First-principles data

BaEuMgAs2 in Cmc21, 151Eu Mössbauer spectrum by r2SCAN+rVV10 → isomeric shift of Eu referred to EuF3 -9.4 mm/s, Eu Mössbauer quadrupole coupling constant e²qQ 11.60 mm/s, EFG Vzz (Eu) 9.23 ×10²¹ V/m², EFG asymmetry parameter η at the Eu site 0.15
Al2ZnRh4Y in P4/mmm, #123 by r²SCAN → EFG Vzz (Y) 1.57 ×10²¹ V/m², EFG asymmetry parameter η at the Y site 0.00, EFG Vzz (Rh) -3.37 ×10²¹ V/m², EFG asymmetry parameter η at the Rh site 0.03, EFG Vzz (Zn) 0.27 ×10²¹ V/m², EFG asymmetry parameter η at the Zn site 0.00
Au4Ag8Ge in Pm, #6 by r²SCAN → minimum silver–germanium bond distance d_min 2.66 Å, minimum gold–germanium bond distance d_min 2.68 Å, Ag–Ag nearest-neighbor distance 2.76 Å, minimum silver–gold bond distance d_min 2.86 Å, Au–Au nearest-neighbor distance 2.86 Å
Mo4GaSe8 in F-43m, #216 by r²SCAN → absolute value of eQV_zz/h at the molybdenum nucleus 1.35 MHz, highest nuclear quadrupole resonance frequency of molybdenum 0.383 MHz
Ag4SO4Te in P213, #198 by r²SCAN → average volume per atom 16.7 A^3/atom
zavaritskite (bismuthyl fluoride) in P4/nmm, #129 by r2SCAN shifted to the HSE06 gap + spin-orbit coupling → ordinary refractive index at 589 nm 2.29, refractive index for 589 nm light polarised parallel to the c-axis 2.15 [experiment: refractive index = 2.213 (zavaritskite, at 589 nm, in the basal plane), refractive index = 2.213 (zavaritskite, at 589 nm)]
Zn7Cr in Fm-3m, #225 by r²SCAN → average volume per atom 14.1 A^3/atom
Ca11Mg9Zn4 in Cmmm by r²SCAN → EFG Vzz (Zn) 3.02 ×10²¹ V/m², EFG asymmetry parameter η at the Zn site 0.10, absolute value of eQV_zz/h at the zinc nucleus 8.92 MHz, highest nuclear quadrupole resonance frequency of zinc 2.67 MHz
Ca4SiN4 in P-1, #2 by r2SCAN shifted to the HSE06 gap → long-wavelength limit of the optical refractive index n∞ 2.25, high-frequency relative permittivity 5.05, n at 589 nm 2.37, Δn (long-wavelength limit) 0.058, double refraction for 589 nm light 0.096, Vd 12
GaZnRh2 in Fm-3m, #225 by r²SCAN → plasma energy 6.09 eV, root-mean-square Fermi velocity 8.34 ×10⁵ m/s, product of resistivity and mean free path 11.7 ×10⁻¹⁶ Ω m²
GaAu2BaGe in P4/nmm, #129 by r²SCAN → reflectance at a wavelength of 450 nm 60 %, reflectance at a wavelength of 550 nm 62 %, reflectance at a wavelength of 633 nm 60 %, reflectance at a wavelength of 650 nm 61 %
Ga9Rh3Zr2 in Cmcm, #63 by r²SCAN → average volume per atom 15.7 A^3/atom